Calculations on the (11$\bar{2}$0) surface of Ba$_2$Zn$_2$O$_2$SeTe [P3m1, no. 156] (film 4.2 angstroms in thickness) with HSE yield an avg. NN distance r$_{NN}$ of 2.134 Å, an extent of the slab's atomic coordinates along the surface normal of 2.823 Å and a smallest interatomic separation of 1.834 Å.
With r²SCAN, we obtain for intermetallic Y$_3$IrAu$_2$In$_3$ [P$\bar{6}$2m, no. 189] a formation enthalpy of -0.88 eV per atom.
Calculations on the (110) surface of intermetallic Sc$_5$ZrRh$_4$ [P4/mmm, no. 123] (film 6.8 angstroms in thickness) with r²SCAN yield a work function of 3.86 eV.
Calculations on intermetallic NiPd$_4$Ag$_3$ [Fmmm, no. 69] with EAM (force field) yield a G$_{VRH}$ of 40.56 GPa, an isotropic Young's modulus in the Voigt–Reuss–Hill (VRH) scheme of 112.0 GPa, a maximum zone-centre phonon frequency ω$_{max}$ of the modelled cell of 208.7 1/cm, an energy relative to the composition-weighted average of Pd$_5$Ag$_3$ and Ni$_5$Ag$_3$ in their Fmmm forms of 1.058 meV atom⁻¹, a Hill-averaged Poisson ratio of 0.381 and a longitudinal acoustic velocity (polycrystalline average) of 4.355 km s⁻¹.